Calculated properties

crystal & space group & method & V/N [A^3/atom] \\
\hline
tetragonal Zn₂SiS₄ & I4̄ & B3LYP & 21 \\